* otherwise H-terminated Si(001)-(2×1), reaction GaCl3(g) → GaCl2* + Cl* (dissociative adsorption) at the two atoms of one dimer (bare Si and bare Si), 2.36 nm² cell: r2SCAN+rVV10 zero-point correction to the reaction energy (from the separated reactants to the product) 0.04 eV